{"formula": "Ti3IrSi4 (titanium iridium silicide)", "sg": "No. 6", "case": "-3% strain applied along the [001] axis", "xc": "DFT (PBEsol)", "longest Si–neighbour distance in the first coordination sphere [Å]": 2.699, "mean transverse normal strain [%]": 0.984}
{"formula": "Zr2WTiSi4 (zirconium tungsten titanium silicide)", "sg": "No. 6", "case": "-0.8% strain applied along the [100] axis", "xc": "r2SCAN meta-GGA", "longest Si–neighbour distance in the first coordination sphere [Å]": 2.828, "mean transverse normal strain [%]": 0.209}